First-principles data

crystal, symmetry, case, functional, static refractive index (independent-particle approximation with spin-orbit coupling), long-wavelength birefringence in the independent-particle approximation with spin-orbit coupling
GaSe, P-6m2, "gap: HSE06, wavelength: 589, thickness: 500", "r2SCAN with spin-orbit coupling, by independent particles and with the shift to HSE06's gap, at long wavelengths", 2.67, 0.058
indium monosulfide, P63/mmc, "gap: HSE06, wavelength: 589, thickness: 500", "r2SCAN with spin-orbit coupling, by independent particles and with the shift to HSE06's gap, at long wavelengths", 2.57, 0.127